{"formula": "LiMgGe (lithium magnesium germanide)", "sg": "F4̄3m", "case": "wavelength: 300, thickness: 10", "xc": "DFT-PBEsol", "contrast of the reflectance between polarisations at 300 nm [points]": 0}